Computed values

We ran r2SCAN+rVV10 on the band of the O-H stretch of hydrogen-bonded OH bonded to Ga and In (one mode per cell) at the reacting site after the step O-H* + TiCl4 → O-TiCl3* + HCl on amorphous InGaZnO4 surface with 6.9 OH groups per nm² (1.2 nm² per periodic cell) (remark: not checked against measurements; one small patch, and a learned potential made the glass; the product may have lower forms) and found that its absolute IR intensity A per cell (E-field perpendicular to the surface) is 38 km/mol.

We ran RPBE//rev-vdW-DF2 on the reaction cyclo[CH2CH2CH2CHCH]* → cyclo[CH2CH2CHCHCH]* + H* on Si/Ti-terminated Ti5Si3(0001) (remark: the program warned about an electronic state) and found that its activation energy (Ea) relative to the adsorbed reactant state is 0.91 eV and its energy of the activated complex relative to the reactant in the gas phase is 0.22 eV.

When a B atom (bonded to 4 H, and to Si of the surface) of intact adsorbed BH3 on Si(111), with one H on each top Si atom (coverage 0.87 per nm²) is calculated with r2SCAN on r2SCAN+rVV10 geometries, the ground-state Bader charge of B is 1.68 e, the Bader charge on core-ionised B, counting the hole's positive charge is -0.22 e and the core-hole-induced increase in the adsorbate's Bader electron count (overestimates CT) is 0.28.

We ran PBEsol on rescaled r2SCAN geometries on a freestanding 3 nm thick membrane with (10-10) surface orientation, made of Pd2Al3 [No. 164] (25 atomic layers thick, Al-terminated top and bottom, current in the [1-210] direction at 300 K) (remark: not checked against measurements) and found that its G_ball/W (ΔEF = -0.2 eV) is 19.8 G₀/nm, its G_ball/W (ΔEF = -0.1 eV) is 19.4 G₀/nm, its G_ball/W (ΔEF = +0.1 eV) is 18.7 G₀/nm and its G_ball/W (ΔEF = +0.2 eV) is 20.0 G₀/nm.